When RaAg₂SiS₄ (I222) (on the lattice of RaAg2SiSe4) is calculated with PBEsol, the conduction-band effective mass is 0.28 m₀. We ran mBJ on n-decane (C₁₀H₂₂) (at 2 GPa) and found that its conduction-band effective mass is 0.97 m₀. When C₄H₃F₂N (Pbca) (at 3 GPa) is calculated with LDA, the conduction-band effective mass is 0.59 m₀. We ran r2SCAN on SnCd2ZnSe4 (P1) and found that its conduction-band effective mass is 0.57 m₀. When magnesium bromide (I4̄2d) is calculated with r2SCAN, the conduction-band effective mass is 0.37 m₀. We ran PBEsol on MgSb₄O₈ (P1̄) and found that its conduction-band effective mass is 0.74 m₀. When Hf2ZrTiO8 (P-42m) (+1% biaxial strain in the (001) plane) is calculated with PBEsol (remark: doubtful), the conduction-band effective mass is 2.59 m₀. Experimentally, unstrained SiC (4H, P63mc) has an electron mass of 0.4 m_e (per valley with 3 valleys, used for Richardson constant on (0001)). We ran BLYP on 4H-silicon carbide (+4.5% shear strain between [1-100] and [11-20]) and found that its conduction-band effective mass is 0.37 m₀. When Y₂SeO₅ (Aem2) is calculated with r²SCAN+D3(BJ), the conduction-band effective mass is 1.78 m₀. We ran r2SCAN on Pb₂ZrSnO₆ (Pmm2) (+2% biaxial strain in the (001) plane) and found that its conduction-band effective mass is 0.36 m₀. We ran PBEsol on Cs₄ZnCdSb₂H₂ (Pm) (-0.5% uniaxial strain along [001]) and found that its conduction-band effective mass is 0.38 m₀. We ran r2SCAN on Lu₂SSe₂ (Immm) (-1% uniaxial strain along [001]) and found that its conduction-band effective mass is 0.38 m₀. When C₄H₈N₃O₄As (P1) (at 2 GPa) is calculated with rev-vdW-DF2 (remark: doubtful), the conduction-band effective mass is 2.32 m₀. When TiSOCl₆ (P1̄) (at 3 GPa) is calculated with rev-vdW-DF2, the conduction-band effective mass is 1.75 m₀. We ran r²SCAN+D4 on C₁₄H₁₂O₈S₄ (P1̄) (at 3 GPa) (remark: doubtful) and found that its conduction-band effective mass is 3.67 m₀. When BaCaGeS4 (P21/m) (-3% uniaxial strain along [100]) is calculated with PBEsol, the conduction-band effective mass is 0.74 m₀. We ran PBEsol on Y₃LuC₃ (Cc) and found that its conduction-band effective mass is 0.13 m₀. We ran PBEsol on InGaS₃ (P6₁) (-4.5% uniaxial strain along [0001], other dimensions held) and found that its conduction-band effective mass is 0.21 m₀. We ran rMS-RPBEl on ScBN₂ (P3m1) (remark: doubtful) and found that its conduction-band effective mass is 0.28 m₀. When Al₆AsSb₅ (Pmm2) is calculated with LDA, the conduction-band effective mass is 0.20 m₀. When CdSbSe₂Cl (C2/m) is calculated with r2SCAN, the conduction-band effective mass is 0.29 m₀. We ran r2SCAN on triclinic silver dimolybdate (-1% biaxial strain in the (100) plane) and found that its conduction-band effective mass is 2.43 m₀. We ran PBEsol on CdZn5SSe5 (P3m1) (-1.6% uniaxial strain along [11-20]) and found that its conduction-band effective mass is 0.10 m₀. When wadsleyite (magnesium orthosilicate) (Imma) (+3.6% biaxial strain in the (001) plane, other dimensions held) is calculated with r2SCAN, the conduction-band effective mass is 0.38 m₀.